First-principles data

According to r2SCAN meta-GGA, substitutional Al_Si at the coincidence-site interface of C54-structure TiSi2(001) with WC-structured TaN(0001) terminated by Ta (most favourable site, one solute atom every 1.38 nm², surface cells coinciding 7:19, rotation angle 4.2°, TaN strained -1.2%/-1.8%, a-shortest, c-longest axis setting) (remark: an idealized interface, with no sites tried inside the TaN; the host has moments that may be an artifact) has a shortest Al-Si distance from the solute of 2.52 Å, a shortest Al-Ti distance from the solute of 2.61 Å, a shortest Al-Ta distance from the solute of 2.63 Å, a Bader charge of the Al solute of 0.86 e and a Voronoi volume of the Al solute of 15.9 Å³.